compound  space group  case  method  remark  result
Y2Al intermetallic  Pnma  (010) surface, slab thickness = 7.6 Å  r2SCAN  -  density of states within about 0.2 eV of the Fermi energy 1.153 states/eV per atom
MgRuAs  P-62m  (10-10) surface, 11.6 Å film  PBEsol  -  density of states within about 0.2 eV of the Fermi energy 0.592 states/eV per atom
vanadium molybdenum silicide (VMo4Si3)  I4/mcm  (101) surface, slab thickness = 8.6 Å  HSE06  -  density of states within about 0.2 eV of the Fermi energy 0.508 states/eV per atom
Ge4C  -  slab model of the (11-20) surface, ~7 Å slab cut parallel to {110} of the cubic parent structure, with Si occupying the outermost Ge sites  LDA  -  density of states within about 0.2 eV of the Fermi energy 0.368 states/eV per atom
Ti2VMo2 intermetallic  -  slab model of the (0001) surface, ~14 Å thick, indexed on the ordered crystal's axes, outermost Ti replaced by Nb  PBEsol  -  density of states within about 0.2 eV of the Fermi energy 1.195 states/eV per atom
magnesium rhodium silicide (MgRh2Si)  Fm-3m  (110) surface, slab thickness = 4.2 Å  r2SCAN+D3(BJ)  doubtful  density of states within about 0.2 eV of the Fermi energy 0.446 states/eV per atom
Sc5SbSe4(100) surface  Immm  slab thickness = 11.0 Å  r2SCAN+SOC  -  density of states within about 0.2 eV of the Fermi energy 0.602 states/eV per atom
lanthanum zinc rhodium germanide (LaZnRhGe2)  I-4m2  -  optB88-vdW  -  density of states within about 0.2 eV of the Fermi energy 0.524 states/eV per atom
ordered NbNiGe0.5Si0.5(010) surface  Pmc21  slab thickness = 14.2 Å  HSE12s  -  density of states within about 0.2 eV of the Fermi energy 0.561 states/eV per atom
MoAl intermetallic  -  slab model of the (100) surface, t ≈ 8 Å, outermost Al atoms replaced with Ti  HSE06  -  density of states within about 0.2 eV of the Fermi energy 0.570 states/eV per atom
FeRh2Al8  Immm  (001) surface, 5.3 Å film  HSE06  not the ground state  density of states within about 0.2 eV of the Fermi energy 0.317 states/eV per atom; maximum local spin moment 2.357 μ_B
Hf2Zn2Ga intermetallic  P4/mbm  (100) surface, slab thickness = 12.8 Å  PBEsol  -  density of states within about 0.2 eV of the Fermi energy 0.648 states/eV per atom
SrLaSi4  I-4m2  (100) surface, 4.4 Å film  r2SCAN  -  density of states within about 0.2 eV of the Fermi energy 0.604 states/eV per atom
copper dioxide  R-3m  -  LDA+U  -  density of states within about 0.2 eV of the Fermi energy 0.864 states/eV per atom; average Fermi velocity 2.375 10⁵ m/s
Ca5Ga intermetallic  P4/mmm  (110) surface, slab thickness = 7.9 Å  r2SCAN  -  density of states within about 0.2 eV of the Fermi energy 0.934 states/eV per atom
BaNiGe  Pnma  (100) surface, 5.9 Å film  r2SCAN  -  density of states within about 0.2 eV of the Fermi energy 0.668 states/eV per atom